DFT results

formula	symmetry	system	theory	result
Ba₂PbF₆	#71	(001) face, slab thickness = 6.4 Å	r²SCAN	ionisation energy 5.38 eV
CaLaSi₂	#63	(001) face, slab thickness = 9.8 Å	r²SCAN	mean distance to the closest neighbouring atom 2.731 Å; film thickness measured between the outermost atomic centers 8.764 Å; shortest interatomic distance d_min 2.370 Å
Sb4S2SeTe3	Cm	sheet, 1 layer	HSE06+D3(BJ)	calculated minimum direct energy gap 1.377 eV; hole effective mass (harmonic mean over directions) 0.552 m₀
CuIrS₂	#166	-	r²SCAN	cell parameter a 3.587 Å; unit-cell parameter c 19.81 Å; density ρ 7.220 g/cm^3; mean distance to the closest neighbouring atom 2.197 Å; shortest interatomic distance d_min 2.137 Å
Ta₃V₃CrGa	#146	-	r²SCAN	K_0 198 GPa
Ca2Ir2In	P4/mbm	(100) surface, 6.9 Å film	PET-OMAD-S (machine-learned potential)	surface energy per unit area 1.12 J/m²
In2Al5P3As4	R3m	Sn substituting for P (next to 4 Al), 1 in 9	AM05	net spin magnetic moment per cell 1 Bohr magnetons; largest on-site spin moment 0.250 Bohr magnetons
BaPd₂P	#141	Zn incorporated on the Pd sublattice, 1 of 16 replaced	GGA-PBEsol	ΔE_sub 0.25 eV